Calculated properties

Fe3InC (space group Pm-3m) was studied in SevenNet-l3i5 (machine-learned potential), where its VRH shear modulus G equals 52.96 GPa, its Young's modulus (Voigt–Reuss–Hill average) equals 148.7 GPa, its elastic tensor component C11 equals 341.6 GPa, its elastic tensor component C12 equals 215.2 GPa, its elastic tensor component C44 equals 47.03 GPa and its Poisson's ratio (Voigt–Reuss–Hill average) equals 0.404.